Simulation summary

Formula  Space group  System  experiment  Functional  Remark  Result
Zr₄AuGe  P4/mcc, No. 124  (101) facet, 8.4 Å film  -  r2SCAN  -  mean distance to the nearest neighbour 2.783 Å; distance between the film's outermost nuclei 6.770 Å; shortest distance between two atoms 2.652 Å
BaRuSbO₆  P312, No. 149  -  -  WC  -  largest spin moment on one atom 1.821 μB
LiScPdGe  F4̄3m, No. 216  (110) facet, 4.4 Å film  -  HSEsol  -  calculated band gap 0.0 eV
Ru₂RhAl₃  P3̄m1, No. 164  (101̄0) facet, 14.6 Å film  -  HSE12s  -  density of states within about 0.2 eV of the Fermi level 0.312 states/eV per atom
Ru₃IrNiAl₅  P4mm, No. 99  gold on the nickel site (Au(Ni)), 1 in 4  -  r2SCAN  -  density of states within about 0.4 eV of the Fermi level 0.434 states/eV per atom
IrNi5Zn6  Cmmm  (010) surface, 12.2 Å film  -  HSE06  -  density of states within about 0.2 eV of the Fermi level 0.325 states/eV per atom
Fr₂VOF₅  I4mm, No. 107  (100) facet, 9.5 Å film  -  HSE06  -  calculated smallest direct gap 4.632 eV
Sn₂Si₇C  R3m, No. 160  -  -  PET-OMAD-S (machine-learned potential)  -  volume 20 Å³ per atom
Ge₅Si₅C₂  P1, No. 1  neutral germanium vacancy defect (v(Ge)) (site 1 of 5), 48-atom cell  -  HSE06  -  density of states within about 0.4 eV of the Fermi level 0.099 states/eV per atom
ZrGeO4  I41/amd  -  -  SCAN+rVV10  -  electron effective mass 0.59 electron masses
TaNb₁₁  -  (001) thin film, about 15 Å thick, with W for the outermost Nb  -  HSEsol  -  calculated band gap 0.0 eV
TiTa  P4/nmm, No. 129  (100) facet, 8.2 Å film  -  r2SCAN  -  surface energy 2.1 J/m²
TaMo₂Se₂Te₄  P3m1, No. 156  neutral tellurium vacancy defect (v(Te)) (site 4 of 4), 36-atom cell  -  r²SCAN+rVV10  -  mean outward shift of the defect site's first shell of neighbours -0.089 Å; largest shift of a host atom 0.111 Å
Ba2MgAl3Ge4  C222  Ga substituting for Al (5-fold site), 1 in 9  -  SOGGA  doubtful: it includes the strain energy of another functional's geometry  substitution energy -0.1 eV
PbS  P63/mmc  (11-20) surface, 10.2 Å film  PbS (Fm-3m): electron affinity = 4.6 eV (300 K)  HSE06  -  electron affinity 4.2 eV
La2BiTe  R-3m  (11-20) surface, 4.6 Å film  -  PBEsol  -  work function 3.1 eV
Ta₂Ni₂GeSi  Pmc2₁, No. 26  (010) facet, 21.2 Å film  -  HSE06  -  calculated band gap 0.0 eV
manganese(II) telluride  I4̄m2, No. 119  antimony on the tellurium site (Sb(Te)), 1 in 16  -  r2SCAN  doubtful: the cells may be in different spin or electronic states, so their differences needn't come from the stated change  substitution energy 2.0 eV
TiNiGe  P6̄2m, No. 189  zinc on the nickel site (Zn(Ni)), 11.1% Zn  -  r2SCAN  doubtful: the average over energy may be far from the value at the Fermi level itself, and can even change the other way  density of states within about 0.4 eV of the Fermi level 0.622 states/eV per atom
Cd₃Mg₂ZnSe₅Te  Cm, No. 8  -  -  PET-MAD-S 1.6+D3(BJ) (machine-learned potential)  -  bulk modulus 49 GPa
InGa₂N₂As  P3m1, No. 156  neutral arsenic vacancy defect (v(As)), 24-atom cell, from the pure elements  -  PET-OMat-S (machine-learned potential)  -  formation energy 1.0 eV
Co2PdNi6  C2/m  (001) surface, 14.2 Å film  -  LDA  -  density of states within about 0.2 eV of the Fermi level 1.410 states/eV per atom; spin polarisation near the Fermi level -75.27 %; largest spin moment on one atom 1.695 μB
strontium pyrovanadate  -  (110) thin film, about 12 Å thick (on the ordered crystal's own axes)  -  PBEsol  -  ionization energy 6.2 eV
ZnVO3  Cmcm  -  -  r²SCAN+rVV10  doubtful: it includes the strain energy of another functional's geometry  formation energy -2.2 eV per atom
NbNi₈  -  (100) thin film, about 11 Å thick ({110} on the underlying cubic axes), with Co for the outermost Ni  -  PBEsol  -  work function 4.7 eV
Zn₆S₅Se  Pm, No. 6  neutral native sulfur interstitial (Sᵢ), 24-atom cell  -  HSE06  -  largest shift of a host atom 1.261 Å
monoclinic arsenic(III) selenide  P2₁/c, No. 14  bismuth on the selenium site (Bi(Se)) (site 2 of 3), 1 in 24  -  r²SCAN+rVV10  doubtful: it includes the strain energy of another functional's geometry  substitution energy 1.1 eV
V₄SbSe₈  F4̄3m, No. 216  (001) facet, 5.1 Å film  -  PET-OMat-S (machine-learned potential)  -  surface energy 0.2 J/m²
In₄AlGaAs₂Sb₄  C222, No. 21  -  -  HSE06  -  calculated band gap 0.0 eV
cesium magnesium iodide  P6₃/mmc, No. 194  (101̄0) facet, 14.1 Å film  -  HSE06  -  electron affinity 1.6 eV
BaFeSi₃  -  (100) thin film, about 8 Å thick (on the ordered crystal's own axes), with Cu for the outermost Fe  -  vdW-DF-cx  -  density of states within about 0.2 eV of the Fermi level 0.478 states/eV per atom
PtNi₂B  Cmcm, No. 63  (001) facet, 10.5 Å film  -  r²SCAN+rVV10  -  surface energy 2.4 J/m²